At the transition-state theory on r2SCAN+rVV10 level, the etch step (*Ge)3GeF + NH3(g) → (*Ge)3Ge(NH2) + HF(g) (NH3 replacing F) on F-terminated Ge(111) with one F per top-layer Ge atom (1.25 nm^2 surface supercell) (remark: this method missed its lab check on barriers; the products lie above the transition state; the saddle may be that of another motion) shows a log10 of the rate per vacant site in s⁻¹ for barrier crossing from the gas phase, 1 Torr and 250 °C of 3.8, a log10 of the rate per vacant site in s⁻¹ for barrier crossing from the gas phase, 1 Torr and 600 °C of 3.0, a common logarithm of the elementary-step rate constant in s⁻¹ at 25 °C, referenced to an intermediate of 4.0, a common logarithm of the elementary-step rate constant in s⁻¹ at 250 °C, referenced to an intermediate of 7.8 and a common logarithm of the elementary-step rate constant in s⁻¹ at 600 °C, referenced to an intermediate of 9.8.
According to transition-state theory on rev-vdW-DF2//r2SCAN+rVV10, the reaction O-Zr(C5H5)(NMe2)2* + H2O2 → O-Zr(C5H5)(NMe2)(OOH)* + HNMe2 (co-reactant's ligand exchange; following O-H* + ZrCp(NMe2)3 → O-Zr(C5H5)(NMe2)2* + HNMe2; the grafted Zr is bonded to one O of the surface) on SiO₂(101) (α-cristobalite, 4.9 single silanols/nm²) (slab area 1.63 nm² per cell) (remark: r2SCAN+rVV10 missed its lab check on barriers; a barrierless path may exist; a lower path may exist) has a base-10 logarithm of the forward reaction rate (s⁻¹ per vacant site) for the gaseous reactant at 1 Torr and 200 °C of 4.7, a base-10 logarithm of the forward reaction rate (s⁻¹ per vacant site) for the gaseous reactant at 1 Torr and 300 °C of 4.0 and a base-10 logarithm of the forward reaction rate (s⁻¹ per vacant site) for the gaseous reactant at 1 Torr and 400 °C of 3.5.